| Crystal | Symmetry | Case | Functional | Remark | Result |
|---|---|---|---|---|---|
| Ba2ZnO3 | C2/c | Au substituting for Zn, 1 in 4 | PBEsol | - | total spin moment ms of the cell 1 Bohr magnetons; maximum site-projected spin moment 0.288 Bohr magnetons |
| As2F12Zn | P-1, no. 2 | O at the F position (O_F) (site 6 of 6), 1 in every 36 substituted | rVV10 | - | total spin moment ms of the cell 1 Bohr magnetons; maximum site-projected spin moment 0.778 Bohr magnetons |
| ZrTi3Se8 | - | neutral Se vacancy (next to 2 Ti and 1 Zr) in a sheet, 36-atom cell | PBEsol | doubtful: the moment doesn't fit the electron count, so bands are partly filled on this k-mesh | total spin moment ms of the cell 0.503 Bohr magnetons; maximum site-projected spin moment 0.098 Bohr magnetons |
| LiCaGaN2 | P21/c | Co substituting for Li, 12.5% Co | MGGAC | - | total spin moment ms of the cell 1.998 Bohr magnetons; maximum site-projected spin moment 1.886 Bohr magnetons |
| MnSnSr | P4/nmm, no. 129 | neutral Sr monovacancy (V_Sr), 24-atom supercell | r2SCAN+rVV10 | doubtful | total spin moment ms of the cell 0.117 Bohr magnetons; maximum site-projected spin moment 4.341 Bohr magnetons |
| In5Al3P3As5 | Pm | neutral P vacancy (next to 1 Al and 3 In), 32-atom cell | r2SCAN | doubtful | total spin moment ms of the cell 0.333 Bohr magnetons; maximum site-projected spin moment 0.037 Bohr magnetons |
| Br4Cl2PdRb2 | I4/mmm, no. 139 | neutral Cl monovacancy (V_Cl), 36-atom supercell | TASK | - | total spin moment ms of the cell 1 Bohr magnetons; maximum site-projected spin moment 0.525 Bohr magnetons |
| Sr3Sc4O9 | R3 | K substituting for Sr (site 3 of 3), 1 in 6 | LDA | doubtful: the moment doesn't fit the electron count, so bands are partly filled on this k-mesh | total spin moment ms of the cell 0.882 Bohr magnetons; maximum site-projected spin moment 0.210 Bohr magnetons |
| InLa3O6 | Cmc21, no. 36 | Pb at the In position (Pb_In), 1 in every 4 substituted | r2SCAN | - | total spin moment ms of the cell 1 Bohr magnetons; maximum site-projected spin moment 0.280 Bohr magnetons |
| seligmannite (AsCuPbS3) | - | Cl at the S position (Cl_S) (site 3 of 4), 1 in every 12 substituted | r2SCAN | - | total spin moment ms of the cell 1 Bohr magnetons; maximum site-projected spin moment 0.310 Bohr magnetons |
| ClH2I3Y2 | P3m1, no. 156 | Se at the Cl position (Se_Cl), 1 in every 4 substituted | SCAN+rVV10 | - | total spin moment ms of the cell 0.966 Bohr magnetons; maximum site-projected spin moment 0.347 Bohr magnetons |
| tetragonal tungsten trioxide | P4/ncc, no. 130 | Hf at the W position (Hf_W), 1 in every 8 substituted | LDA | doubtful: the moment doesn't fit the electron count, so bands are partly filled on this k-mesh | total spin moment ms of the cell 0.566 Bohr magnetons; maximum site-projected spin moment 0.074 Bohr magnetons |
| chalcopyrite CuAlS2 | I-42d | Hg substituting for Cu, 10% Hg | SOGGA | - | total spin moment ms of the cell 0.924 Bohr magnetons; maximum site-projected spin moment 0.249 Bohr magnetons |
| ordered In0.8Ga0.2As | Cm, no. 8 | neutral In monovacancy (V_In) (site 4 of 4), 30-atom supercell | AM05 | doubtful | total spin moment ms of the cell 0.961 Bohr magnetons |
| matlockite-type terbium oxychloride | - | F at the O position (F_O), 1 in every 8 substituted | PBEsol | - | total spin moment ms of the cell 47 Bohr magnetons; maximum site-projected spin moment 5.730 Bohr magnetons |
| Ag2S3Si | P21/c, no. 14 | Pt at the Ag position (Pt_Ag) (4-fold site), 1 in every 8 substituted | LDA | doubtful: the moment doesn't fit the electron count, so bands are partly filled on this k-mesh | total spin moment ms of the cell 0.504 Bohr magnetons; maximum site-projected spin moment 0.164 Bohr magnetons |
| Ge2N8Si3Zr | Imm2, no. 44 | neutral Ge monovacancy (V_Ge), 28-atom supercell | PBEsol+SOC | doubtful: the moment doesn't fit the electron count, so bands are partly filled on this k-mesh | total spin moment ms of the cell 1.548 Bohr magnetons; maximum site-projected spin moment 0.386 Bohr magnetons; maximum absolute site-resolved orbital moment m_orb 0.001 Bohr magnetons |
| iron trigallide | P42/mnm, no. 136 | Nb at the Fe position (Nb_Fe), 1 in every 8 substituted | r2SCAN | doubtful | total spin moment ms of the cell 1 Bohr magnetons; maximum site-projected spin moment 1.439 Bohr magnetons |
| CrFO4Y | C2/m, no. 12 | Br at the O position (Br_O) (site 1 of 3), 1 in every 16 substituted | LDA | - | total spin moment ms of the cell 1 Bohr magnetons; maximum site-projected spin moment 0.925 Bohr magnetons |
| In4SSe2Te | Pm, no. 6 | Sn at the In position (Sn_In) (site 4 of 8), 1 in every 16 substituted | LDA | doubtful | total spin moment ms of the cell 0.409 Bohr magnetons; maximum site-projected spin moment 0.072 Bohr magnetons |
| As2Cs2Ge | Ibam, no. 72 | Ba at the Cs position (Ba_Cs), 12.5% Ba doping | r2SCAN | - | total spin moment ms of the cell 1 Bohr magnetons; maximum site-projected spin moment 0.094 Bohr magnetons |
| L12 FeNi3 | Pm-3m, no. 221 | Ir at the Ni position (Ir_Ni), 1 in every 24 substituted | r2SCAN | doubtful | total spin moment ms of the cell 42.54 Bohr magnetons |
| ramsdellite TiO2 | Pnma | In substituting for Ti, 1 in 8 | r2SCAN | - | total spin moment ms of the cell 0.971 Bohr magnetons; maximum site-projected spin moment 0.150 Bohr magnetons |
| Cl4CrLi2 | C2/c, no. 15 | Cd at the Li position (Cd_Li) (6-fold site), 1 in every 8 substituted | r2SCAN | not the ground state | total spin moment ms of the cell 17 Bohr magnetons; maximum site-projected spin moment 3.867 Bohr magnetons |
| CrN4Ti2Zr | P4/mmm, no. 123 | neutral Ti antisite on the Zr site (Ti_Zr), 32-atom supercell | PBEsol | doubtful | total spin moment ms of the cell 9.411 Bohr magnetons |
| Pb3SSeTe | P3m1, no. 156 | Bi at the Se position (Bi_Se) (site 2 of 2), 1 in every 6 substituted | r2SCAN+rVV10 | doubtful | total spin moment ms of the cell 0.127 Bohr magnetons; maximum site-projected spin moment 0.036 Bohr magnetons |
| SrMg2N2 | P4mm | neutral N interstitial, 30-atom cell | r2SCAN | - | total spin moment ms of the cell 1 Bohr magnetons; maximum site-projected spin moment 0.293 Bohr magnetons |
| 2H-niobium disulfide | - | vanadium at the Nb position, 1 in every 8 substituted | HISS | doubtful | total spin moment ms of the cell 0.043 Bohr magnetons |
| americium(III) chloride | P63/m, no. 176 | neutral interstitial Li atom (Li_i), 24-atom supercell | PBEsol | - | total spin moment ms of the cell 37 Bohr magnetons; maximum site-projected spin moment 5.895 Bohr magnetons |
| Al6AsIn2Sb7 | P3m1, no. 156 | Pb at the In position (Pb_In) (next to 3 As and 1 Sb), 1 in every 6 substituted | LDA | doubtful | total spin moment ms of the cell 0.001 Bohr magnetons; maximum site-projected spin moment 0.000 Bohr magnetons |
| Ba2Br2FH | P-4m2, no. 115 | Se at the Br position (Se_Br), 1 in every 8 substituted | PBEsol | - | total spin moment ms of the cell 1 Bohr magnetons; maximum site-projected spin moment 0.254 Bohr magnetons |
| epsilon-FeSi | P213 | Ti substituting for Fe, 1 in 16 | PBEsol | - | total spin moment ms of the cell 2 Bohr magnetons; maximum site-projected spin moment 0.402 Bohr magnetons |